| Compound | Symmetry | Case | Functional | Remark | Highest phonon wavenumber at q = 0 (without LO–TO splitting) [cm^-1] |
|---|---|---|---|---|---|
| Be<sub>2</sub>ZnHgSe<sub>4</sub> | I-4, tetragonal | - | PET-OMat-S (machine-learned potential) | without LO-TO splitting | 490 |
| Al<sub>7</sub>As<sub>2</sub>Sb<sub>5</sub> | R3m, rhombohedral | - | PET-OMAD-S (machine-learned potential) | without LO-TO splitting | 351 |
| C40 titanium disilicide | P6<sub>2</sub>22, hexagonal | - | HISS | without LO-TO splitting | 410 |
| AgSn2 | Fm-3m | +0.8% biaxial strain in the (111) plane | HSEsol | without LO-TO splitting | 126 |